When the reaction O-H* + SiMe3(NMe2) → O-SiMe3* + HNMe2 (first ligand exchange) on Si(111), with one OH on each top Si atom (slab model with a 1.15 nm² lateral cell) is calculated with HSE06-D3(BJ)//r2SCAN+rVV10 (remark: not checked against measurements), the adsorption energy before reaction (negative if bound) is -0.74 eV, the reaction energy (from the separated reactants to the separated products) is -0.95 eV, the reaction energy (from the separated reactants to the adsorbed products, before desorption) is -1.33 eV and the desorption energy of the gaseous product is 0.38 eV.
We ran rev-vdW-DF2 on an ordered monolayer of the thiol C11H24OS (R-SH → RS* + ½ H2, R = 11-hydroxyundecyl) on clean Ru(0001) (coverage 5.29 molecules nm⁻², 1 per surface cell) (remark: this kind of calculation missed its lab check; such changes were mostly too negative) and found that its change in work function on coating is -1.63 eV.
When a surface Al atom (bonded to 5 O, and to Cl of the adsorbate; 2.0 Å below the adsorbate-free surface's top heavy atom) beside the adsorbed product of the step O-H* + HfCl4 → O-HfCl3* + HCl on amorphous Al2O3 with 7.2 OH per nm² (coverage 0.90 per nm²) is calculated with r2SCAN ΔSCF on r2SCAN+rVV10 geometries (remark: its lab check passed, but had no case like this; one small patch, and a learned potential made the glass; the surface is metastable, as it has a lower form; its calibration, in a metal, may not carry over; the product may have lower forms), the core-level Al 2p3/2 binding energy (from the vacuum level of the adsorbate-free surface, calibrated to one measured line) is 79.69 eV.
We ran LAK on r2SCAN geometries on an O atom (bonded to 3 Ga at 1.85 to 1.90 Å) in amorphous Ga2O3 (a-Ga2O3) (defect-free quenched configuration #4) (remark: such values missed their lab check; a learned potential made the glass) and found that its quadrupole coupling C_Q of ¹⁷O is 5.73 MHz.
When an N atom (bonded to H and 2 C, and to W of the surface) of intact adsorbed pyrrole on clean W(110) (adsorbed at a surface density of 0.88 × 10¹⁴ per cm²) is calculated with r2SCAN ΔSCF on r2SCAN+rVV10 geometries (remark: not checked against measurements), the core-level N 1s binding-energy shift (relative to N bonded to H and 2 C in gaseous pyrrole, after adding the adsorbate-free surface's work function) is -1.42 eV, the initial-state part of the N 1s shift (relative to N bonded to H and 2 C in gaseous pyrrole, after adding the adsorbate-free surface's work function) is 1.55 eV and the final-state (screening) part of the N 1s shift (relative to N bonded to H and 2 C in gaseous pyrrole, after adding the adsorbate-free surface's work function) is -2.97 eV.
When the gas-phase reaction CHCCHCO → CHCCH + CO is calculated with ωB97M(2)//PBE0-D3(BJ) (remark: not checked against measurements), the reaction enthalpy at 298 K is 232.9 kJ/mol.
When the reaction SiH4* + F* → SiH3* + HF* on Si-terminated tetragonal WSi2(112) is calculated with harmonic transition-state theory on RPBE//rev-vdW-DF2, the log10 of the forward rate constant in s⁻¹ (200 °C, per site at unit coverages) is -9.9, the log10 of the forward rate constant in s⁻¹ (300 °C, per site at unit coverages) is -6.2, the log10 of the forward rate constant in s⁻¹ (400 °C, per site at unit coverages) is -3.6 and the log10 of the backward rate constant in s⁻¹ (300 °C, per site at unit coverages) is 1.3.
When an O atom (in C5MoO5; bonded to C; one of 2 alike) of the adsorbed product of the step Mo(CO)6 → Mo(CO)5* + CO* on clean Mo(110) (adsorbed at a surface density of 0.89 × 10¹⁴ per cm²) is calculated with RPBE ΔSCF on r2SCAN+rVV10 geometries (remark: not checked against measurements; the product may have lower forms), the core-level O 1s binding-energy shift (relative to O bonded to C in gaseous hexacarbonylmolybdenum, after adding the adsorbate-free surface's work function) is -2.76 eV.